Simulation summary

Crystal & Method & Remark & Result \\
\hline
elementary step CH$_{2}$CHCH* + O* → CH$_{2}$CHC* + OH* on Pt(111) & harmonic transition-state theory on optB88-vdW//rev-vdW-DF2 & the same calculation in rev-vdW-DF2 missed its lab check on barriers & log10 of the forward rate constant in site⁻¹ s⁻¹ at 200 °C and unit coverages -0.5; log10 of the forward rate constant in site⁻¹ s⁻¹ at 300 °C and unit coverages 1.9; log10 of the forward rate constant in site⁻¹ s⁻¹ at 400 °C and unit coverages 3.7; common logarithm of the rate constant of the back reaction in s⁻¹ per site, at 300 °C and unit coverages 1.3 \\
dissociation of adsorbed SiF$_{3}$ into adsorbed SiF$_{2}$ and F on Ir(100) & harmonic transition-state theory on optB88-vdW//rev-vdW-DF2 & the same calculation in rev-vdW-DF2 missed its lab check on barriers & log10(k$_{f}$/s⁻¹) at 200 °C -0.9; log10(k$_{f}$/s⁻¹) at 300 °C 1.4; log10(k$_{f}$/s⁻¹) at 400 °C 3.1; common logarithm of the rate constant of the back reaction in s⁻¹ per site, at 300 °C and unit coverages 8.5 \\